H-Si-CH₂-Si(NH)(O)-OCH₃ dimer configuration with an applied strain of −1% by VASP (PBE, half hole) → N 1s shift -0.78 eV, Si 2p shift of the right atom 2.74 eV
In2PAs on AlGaSb2 at −1.8% strain, anion first by our DFT code (r²SCAN) (remark: positive if it keeps its carrier in the second material) → valence band offset 0.552 eV, conduction band offset -0.613 eV
Cs2PdBr4 [P42/mnm], (201) surface by r²SCAN+rVV10 → surface energy 0.17 J/m²
orthorhombic Y₃Pd [Pnma, #62] by r2SCAN → volume 28.2 Å³ per atom
triclinic NaBa₂CaH₇ [P1, #1] by r2SCAN → theoretical least direct gap 2.26 eV
diamond (C) crystal grown at a temperature of 1700 °C with 10^19 boron atoms per cubic centimeter by VASP (PBEsol with hybrid band edges) → log10 of the holes per cm³ 16.64, supersaturation -0.515 eV
monoclinic Cu₂Zn₂O₃ [C2, #5] by HSE06 → theoretical band gap 2.05 eV
tetragonal Tl₅OBr₃ [I4/mcm, #140] by r²SCAN+rVV10 → density 7.56 g/cm³, energy above competing phases 75 meV/atom, cohesive energy 2.91 eV/atom
tetragonal CsIr₂Sb₂(001) [I4/mmm, #139], another cut by r²SCAN+rVV10 → surface energy 0.58 J/m²
Pt/Ir(111), 200 °C by VASP (RPBE) → d-band centre -2.41 eV, lowest exchange energy with the second layer 0.46 eV, M-CO stretch of atop CO 493 cm⁻¹, desorption temperature 310 K, CO coverage 0.11 ML
VCr [P4/nmm], (100) surface, no spin by PBE → surface energy 3.23 J/m²
CsPb2AlTe4 [I-42m] by r²SCAN+rVV10 → net magnetic moment 0.00 μB per atom
monoclinic Li₂BaCaH₆ [Cm, #8] by PBEsol → volume 10.9 Å³ per atom
CaAuSi [Imm2], (010) surface by r2SCAN → work function 3.17 eV
Nb-doped WS₂ (10^19.2 cm⁻³) grown at 700 °C with an anion share of 0.7 by VASP (PBEsol with hybrid band edges) (remark: in holes, at the solubility limit) → log10 of the doping limit per cm³ 19.49
Zn-doped GaSb (10^20.6 cm⁻³) grown at 700 °C with an anion share of 0.73 by HSE (33% exact exchange) defect energies in mass action (remark: in holes, at the solubility limit) → log10 of the doping limit per cm³ 20.54